amorphous InGaZnO4 of low density (5.24 g/cm³), O atom (bonded to 1 Ga and 2 Zn at 1.80 to 1.95 Å), defect-free, quenched sample 3 | r2SCAN with semicore states (remark: such values missed their lab check; a learned potential made the glass; the sign means little, as η is near 1) | ¹⁷O C_Q: -3.61 MHz
pristine (001) facet of C54-type TiSi2, C atom (bonded to 3 H and C) of intact adsorbed BuSH, coverage 0.64 per nm² | PBEsol ΔSCF on r2SCAN+rVV10 geometries (remark: not checked against measurements; the thin slab distorts; the surface is metastable, as it has a lower form) | core-level C 1s binding-energy shift (relative to C bonded to 3 H and C in gaseous BuSH, after adding the adsorbate-free surface's work function): -1.47 eV
TiN(111) covered by 2/3 ML O + 1/3 ML OH, both on the N sites that continue the bulk lattice, C atom (in C4H12N, which has no bond to the surface; bonded to 2 H and 2 C; one of 2 alike) of reacted BuNH2 (turned into C4H12N (with H from the slab, with no bond to the surface)), coverage 1.08 per nm² | RPBE ΔSCF on r2SCAN+rVV10 geometries (remark: not checked against measurements; an idealized termination; other products may be lower; the hole is probably overscreened in this small cell; a charge-transfer final state, so the main line may lie higher) | core-level C 1s binding-energy shift (relative to C bonded to 2 H and 2 C in gaseous BuNH2, 1.52 and 1.52 Å from its heavy neighbours, after adding the adsorbate-free surface's work function): -0.71 eV
bare Cu(111), isopropoxodimethylaluminium adsorbed on a full inhibitor layer of acetic acid (bound by AcOH → C2H3O2* + ½ H2; 6.7 per nm²), less one molecule per cell,, 1.48 nm² cell | transition-state theory on rev-vdW-DF2//r2SCAN+rVV10 (remark: not checked against measurements; with estimated vibrations) | Arrhenius activation energy E_a,des for desorption of the intact molecule, T = 250 °C: 0.97 eV | lg(k_des/s⁻¹), molecular desorption, T = 150 °C: 7.3 | lg(k_des/s⁻¹), molecular desorption, T = 250 °C: 9.5 | lg(k_des/s⁻¹), molecular desorption, T = 350 °C: 11.0
β-Si3N4 (space group P6_3/m), substitutional Ga on the Si site (GaSi), charge -1, atom: N with 2 Si at 1.68 Å and 1 Ga at 1.88 Å, 1.9 Å from the defect | r2SCAN ΔSCF (remark: such values missed their lab check) | ΔE_B(N 1s) relative to the same site in the perfect lattice: -1.31 eV | N 1s BE shift referenced to the mean over N sites in the pristine host: -1.21 eV | initial-state contribution to the N 1s core-level shift relative to the same site in the perfect crystal: -1.20 eV | final-state contribution to the N 1s core-level shift relative to the same site in the perfect crystal: -0.11 eV
a-SiO2 (4.1 OH/nm²), reaction O-H* + MoOCl4 → O-MoOCl3* + HCl at a full inhibitor layer of bis(dimethylamino)dimethylsilane (bound by SiMe2(NMe2)2 + H* → SiC4H12N* + C2H7N; 2.1 per nm²), 1.45 nm² cell | r2SCAN+rVV10 (remark: not checked against measurements; one patch of a glass that a learned potential made; the slab has a lower form) | transition-state energy relative to the separated reactants: 0.28 eV | change in transition-state energy due to the inhibitor (inhibited − uninhibited, most favorable site on each): 0.72 eV | reaction energy with the products still adsorbed, referenced to the separated reactants: 0.15 eV | net reaction energy with reactants and products at infinite separation: 0.07 eV
amorphous In-Ga-Zn-O (In:Ga:Zn = 2:3:1), O atom (bonded to 1 In and 2 Ga; 2.35 Å from the defect) at an O vacancy holding one H (charge -1; as H on metal; the missing O was bonded to 1 In and 2 Ga; nearest metals Ga at 1.6 Å, Ga at 2.2 Å, In at 2.5 Å, Ga at 2.7 Å and Ga at 3.5 Å) | DFT (r2SCAN) (remark: not checked against measurements; a learned potential made the glass; it may ionize in a larger cell; metals trap two of the electrons, and in HSE06 such forms are almost never as stable as charge +1; without the cell's charged background, about 0.2 eV higher per unit of positive charge; with the core hole its sign may differ) | O 1s binding energy shift in the initial-state approximation, relative to the O mean in the pristine film: 0.21 eV | ΔE_B(O 1s, initial state) with respect to the same site in the defect-free cell: 0.14 eV
an O vacancy near the interface of SiO2 on the polar faces of GaN, 2.7 Å into the amorphous SiO2 from interface 2, the N face, (000-1), of GaN against SiO2, at a site bonded to 2 Si | hybrid DFT (HSE06) (remark: one site in one model; a metastable level; this method missed its lab check; includes rebonding) | Franck–Condon (vertical) charge transition level, 0 → +1, above the GaN valence band edge: 0.34 eV | structural relaxation energy after vertical charging, q = 0 to q = +1: 2.16 eV | ΔQ (+1/0): 8.1 amu^½ Å
amorphous indium-gallium oxide (1:1 In:Ga), O atom (neighbours Ga at 1.96 Å (which has 5 O), In at 2.10 Å (6 O), In at 2.27 Å (5 O), In at 2.37 Å (4 O); 2.84 Å from the defect) at an O vacancy (charge +1; the missing O was bonded to 2 In and 1 Ga; nearest metals In at 2.0 Å, Ga at 3.1 Å, In at 3.1 Å, Ga at 3.2 Å and Ga at 3.2 Å) | DFT (r2SCAN) (remark: not checked against measurements; a learned potential made the glass; this form is never the stable one in HSE06) | ¹⁷O isotropic hyperfine coupling constant: -68.7 MHz | ¹⁷O hyperfine coupling A_xx (smallest-magnitude principal value): -59.6 MHz | ¹⁷O hyperfine coupling A_yy (intermediate-magnitude principal value): -59.6 MHz | oxygen-17 principal hyperfine parameter A of largest magnitude: -86.9 MHz
pseudomorphic Mg film on V(100) | DFT (PBEsol) (remark: the same calculation in r2SCAN+rVV10 missed its lab check on wetting) | ΔE per atom for adding monolayer 1 from unstrained bulk metal (< 0 for wetting): -0.53 eV | formation energy per atom of monolayer 2 relative to the unstrained bulk metal: 0.09 eV | formation energy per atom of monolayer 3 relative to the unstrained bulk metal: 0.05 eV | surface energy change Δγ at 1 ML, with the film metal referenced to its bulk: -0.96 J/m² | binding energy per atom of the first monolayer relative to free atoms (positive = bound): 2.24 eV | burial energy per atom of the first monolayer, below the substrate's top layer: 2.06 eV
α-Al2O3, substitutional C on the Al site (CAl), charge +3, C1 but nearly C3 symmetry, local vibrational mode: the 2nd highest of 3 | DFT (r2SCAN) (remark: its lab check passed, but had no case like this) | ¹²C→¹³C isotope shift of the harmonic frequency for the defect's C atom: -40.3 cm⁻¹ | Δω_harm (¹⁶O → ¹⁸O at an O site 1.30 Å from the defect C): -10.3 cm⁻¹
diamond cubic Si (space group Fd-3m), Zn on Si's site next to interstitial F, charge 0, spin 1/2, about Cs symmetry, nucleus: Zn with 1 F at 2.07 Å and 3 Si at 2.32 to 2.51 Å, part of the defect, 2.51 Å from the atom with the most spin | PBEsol on HSE06 geometries (remark: the isotropic part lacks core polarization) | ⁶⁷Zn isotropic hyperfine interaction A_iso: -6.83 MHz | axial component (A∥ − A_iso)/2 of the ⁶⁷Zn hyperfine tensor: 8.23 MHz